Simulation summary

| compound | system | functional | remark | shortest bond from adsorbate O to surface Mo [Å] |
|---|---|---|---|---|
| BuPO3H2 adsorbed on Mo(110), with half a layer of O in threefold hollows (2×1) | molecular adsorption, coverage 0.55 nm⁻² | vdW-DF2 | at best metastable, as a reacted form is lower in r2SCAN+rVV10 | 2.25 |